Calculated properties

Q: What does harmonic transition-state theory on r²SCAN+rVV10//rev-vdW-DF2 give for the reaction Mo(N(CH3)2)4* + H* → Mo(N(CH3)2)3* + HN(CH3)2* on Mo(321) (remark: the same calculation in rev-vdW-DF2 missed its lab check on barriers; the barrier may be far too high, as the path may not begin at the reactant's lowest pose; only an estimate, as no saddle converged; further bonds break past the saddle)?
A: The log10 of the forward rate constant in site⁻¹ s⁻¹ at 200 °C and unit coverages is 3.1, the log10 of the forward rate constant in site⁻¹ s⁻¹ at 300 °C and unit coverages is 4.7, the log10 of the forward rate constant in site⁻¹ s⁻¹ at 400 °C and unit coverages is 5.9 and the lg(k_rev/s⁻¹) at 300 °C, site-normalised, unit coverages is -4.2.

Task: estimate the harmonic transition-state theory on optB88-vdW//rev-vdW-DF2 result for CH3CH2C* → CH3CHC* + H* on Rh(211) (remark: the same calculation in rev-vdW-DF2 missed its lab check on barriers).
Answer: base-10 logarithm of the forward reaction rate constant in s⁻¹ at 200 °C 6.8, base-10 logarithm of the forward reaction rate constant in s⁻¹ at 300 °C 7.9, base-10 logarithm of the forward reaction rate constant in s⁻¹ at 400 °C 8.6 and lg(k_rev/s⁻¹) at 300 °C, site-normalised, unit coverages 6.5